crystal; symmetry; system; functional; ΔQ (+2/+1) [amu^½ Å]; ΔR_max between charge states +2 and +1 [Å]
beta-Ga2O3; C2/m; Ca on Ga's site next to a vacancy of O, on the Ga site with 4 O neighbours at a mean 1.84 Å and the O site with 3 Ga neighbours at a mean 1.91 Å, net spin 1 μB at charge +2 and 0 μB at charge +1, in a metastable form at charge +1; HSE; 2.74; 0.20